DFT results

compound, space group, theory, mean atomic volume [Å³ per atom]
AuPdNi, "Cmcm, No. 63", DFT-r2SCAN, 14.5
AgMoBaP3, "P4/mmm, No. 123", DFT-r2SCAN, 21.0
Ga2BiO5, "Pc, No. 7", r²SCAN+rVV10, 11.3
Pd2Co3V, "C2/m, No. 12", DFT-PBEsol, 12.3
GeSi2P4, "P-3m1, No. 164", r²SCAN+rVV10, 19.5
TaGe9, "Cmcm, No. 63", DFT-r2SCAN, 20.9
Ga2Ti2N, "P-6m2, No. 187", DFT-r2SCAN, 14.1
AlRuO3, Pc, DFT-r2SCAN, 9.6